Calculated properties

PBEsol on r2SCAN+rVV10 geometries gives a shorted FeCAP made of (111)-oriented Pca21 ZrO2 and Ru(0001) electrodes (6 cation planes thick, hcp Ru strained to fit the film, abrupt single-domain model, polarization counted from cubic fluorite, polarized from bottom to top, with one O vacancy in the outermost layer at the top interface, one per 46 Å², neutral cell) (remark: not checked against measurements) a vacancy formation energy (relative to O2 at 0 K, uncorrected) of 3.76 eV.
PBEsol on r2SCAN+rVV10 geometries gives a shorted Hf0.5Zr0.5O2-based FeCAP (Pca21 phase, (111) orientation) with Pt(111) electrodes (6 cation planes thick, ordered alloy, fcc Pt strained to fit the film, abrupt single-domain model, polarization counted from cubic fluorite, polarized from bottom to top, with one O vacancy in the outermost layer at the bottom interface, one per 45 Å², neutral cell) (remark: not checked against measurements; an electrode reconstructed) a vacancy formation energy (relative to O2 at 0 K, uncorrected) of 2.33 eV.
r2SCAN+rVV10 gives a shorted capacitor of polar (Pca21) Hf0.5Zr0.5O2 (001) between O-ended RuO2(100) electrodes (8 cation planes thick, ordered alloy, rutile RuO2 strained to fit the film, abrupt single-domain model, polarization counted from cubic fluorite, polarized from bottom to top, with one O vacancy in the outermost layer at the top interface, one per 79 Å², neutral cell) (remark: not checked against measurements; an energy is sensitive to spin; the film became distorted at an interface) a vacancy formation energy (relative to O2 at 0 K, uncorrected) of 2.92 eV.
RPBE on r2SCAN+rVV10 geometries gives polar o-phase (Pca21) Hf0.5Zr0.5O2(001) with RhAl(110) top and bottom contacts shorted together (8 cation planes thick, ordered alloy, CsCl-type RhAl strained to fit the film, abrupt single-domain model, polarization counted from cubic fluorite, polarized from bottom to top, with one O vacancy in the outermost layer at the top interface, one per 79 Å², neutral cell) (remark: not checked against measurements) a vacancy formation energy (relative to O2 at 0 K, uncorrected) of 3.55 eV.
LDA on r2SCAN+rVV10 geometries predicts that a shorted capacitor of polar (Pca21) Hf0.5Zr0.5O2 (001) between Rh(110) electrodes (8 cation planes thick, ordered alloy, fcc Rh strained to fit the film, abrupt single-domain model, polarization counted from cubic fluorite, polarized from bottom to top, with one O vacancy in the outermost layer at the bottom interface, one per 79 Å², neutral cell) (remark: not checked against measurements) has a vacancy formation energy (relative to O2 at 0 K, uncorrected) of 3.60 eV.
RPBE on r2SCAN+rVV10 geometries gives a shorted capacitor of polar (Pca21) Hf0.5Zr0.5O2 (111) between Ru(0001) electrodes (6 cation planes thick, ordered alloy, hcp Ru strained to fit the film, abrupt single-domain model, polarization counted from cubic fluorite, polarized from bottom to top, with one O vacancy just under cation plane 2 from the bottom (by its place in the cubic fluorite), on a site that is threefold in the bulk, one per 45 Å², neutral cell) (remark: not checked against measurements; the defect is spread over several sites) a vacancy formation energy (relative to O2 at 0 K, uncorrected) of 4.31 eV.
LDA on r2SCAN+rVV10 geometries predicts that a shorted FeCAP made of (001)-oriented Pca21 Hf0.5Zr0.5O2 and Mo(110) electrodes (8 cation planes thick, ordered alloy, bcc Mo strained to fit the film, abrupt single-domain model, polarization counted from cubic fluorite, polarized from bottom to top, with one O vacancy between cation planes 3 and 4 from the bottom, on a site that is fourfold in the bulk, one per 79 Å², neutral cell) (remark: not checked against measurements) has a vacancy formation energy (relative to O2 at 0 K, uncorrected) of 6.53 eV.
PBEsol on r2SCAN+rVV10 geometries gives polar o-phase (Pca21) Hf0.5Zr0.5O2(001) with RuAl(110) top and bottom contacts shorted together (8 cation planes thick, ordered alloy, CsCl-type RuAl strained to fit the film, abrupt single-domain model, polarization counted from cubic fluorite, polarized from bottom to top, with one O vacancy in the outermost layer at the top interface, one per 79 Å², neutral cell) (remark: not checked against measurements) a vacancy formation energy (relative to O2 at 0 K, uncorrected) of 3.63 eV.
LDA on r2SCAN+rVV10 geometries predicts that a shorted FeCAP made of (001)-oriented Pca21 Hf0.5Zr0.5O2 and Ir(110) electrodes (8 cation planes thick, ordered alloy, fcc Ir strained to fit the film, abrupt single-domain model, polarization counted from cubic fluorite, polarized from bottom to top, with one O vacancy in the outermost layer at the top interface, one per 79 Å², neutral cell) (remark: not checked against measurements; includes a change in the film far from the defect) has a vacancy formation energy (relative to O2 at 0 K, uncorrected) of 3.86 eV.
LDA on r2SCAN+rVV10 geometries gives a shorted capacitor of polar (Pca21) Hf0.5Zr0.5O2 (001) between Ta-ended TaN(111) electrodes (8 cation planes thick, ordered alloy, rock-salt TaN strained to fit the film, abrupt single-domain model, polarization counted from cubic fluorite, polarized from bottom to top, with one O vacancy in the outermost layer at the top interface, one per 79 Å², neutral cell) (remark: not checked against measurements; an electrode reconstructed) a vacancy formation energy (relative to O2 at 0 K, uncorrected) of 4.82 eV.
LDA on r2SCAN+rVV10 geometries predicts that an MFM capacitor at V = 0 (film: Pca21 Hf0.5Zr0.5O2 (001), both electrodes: TiN (111) with Ti termination) (8 cation planes thick, ordered alloy, rock-salt TiN strained to fit the film, abrupt single-domain model, polarization counted from cubic fluorite, polarized from bottom to top, with one O vacancy between cation planes 1 and 2 from the bottom, on a site that is fourfold in the bulk, one per 79 Å², neutral cell) (remark: not checked against measurements; the film became distorted at an interface) has a vacancy formation energy (relative to O2 at 0 K, uncorrected) of 6.37 eV.